DFT results

The (0001) surface of tistarite (titanium(III) oxide) (6.9 Å slab) was studied in r2SCAN, where its γ_surf equals 1.84 J m⁻².
Within PBEsol, the (10-10) surface of wurtzite CdSe (space group P63mc) (7.4 Å film) is found to have a γ_surf of 0.30 J m⁻².
The (010) surface of NiMnP (space group Pnma, orthorhombic) (3.4 Å slab) was studied in PBE, where its γ_surf equals 1.62 J m⁻².
The (100) surface of KLaHf2O6 (space group I-42m) (11.4 Å film) was studied in SevenNet-0 (machine-learned potential), where its γ_surf equals 1.02 J m⁻².
Within PET-MAD-S 1.6+D3(BJ) (machine-learned potential), the (110) surface of tetragonal BaO2 (space group I4/mmm) (16.0 Å film) is found to have a γ_surf of 0.64 J m⁻².
The (100) surface of ReTa (space group Cmmm, orthorhombic) (9.4 Å slab) was studied in PET-OMat-S (machine-learned potential), where its γ_surf equals 3.29 J m⁻².
The (110) surface of NiCuSe2S2 (space group P2/m) (8.7 Å film) was studied in PBEsol, where its γ_surf equals 0.30 J m⁻².
Within PBE, the (11-20) surface of ordered ZnSe0.5Te0.5 (space group P3m1, trigonal) (6.3 Å slab) is found to have a γ_surf of 0.21 J m⁻².
The (010) surface of ordered W0.75Mo0.25Si2 (space group Immm, orthorhombic) (7.8 Å slab) was studied in PBEsol, where its γ_surf equals 2.71 J m⁻².
Within r2SCAN, the (111) surface of L12 Au3Pt (9.3 Å slab) (remark: doubtful: it includes the strain energy of another functional's geometry) is found to have a γ_surf of 1.02 J m⁻².
The (110) surface of elpasolite ScKCs2Cl6 (space group Fm-3m, cubic) (11.7 Å slab) was studied in PET-OMat-S (machine-learned potential), where its γ_surf equals 0.16 J m⁻².
Within SevenNet-l3i5 (machine-learned potential), the (11-20) surface of AlGa2PAs2 (space group P3m1, trigonal) (6.0 Å slab) is found to have a γ_surf of 0.68 J m⁻².
Within PBEsol, the (11-20) surface of HfTiCN (space group R3m, rhombohedral) (9.4 Å slab) is found to have a γ_surf of 3.41 J m⁻².
Within PBE, the (110) surface of TiNb4N5 (space group I4/mmm, tetragonal) (6.6 Å slab) is found to have a γ_surf of 1.33 J m⁻².
Within PBE, the (11-20) surface of Co3Ge2 (space group P-6m2, hexagonal) (7.9 Å slab) is found to have a γ_surf of 1.42 J m⁻².
The (100) surface of B-phase vanadium dioxide (5.7 Å slab) was studied in PBEsol (remark: doubtful: it includes the strain energy of another functional's geometry), where its γ_surf equals 0.53 J m⁻².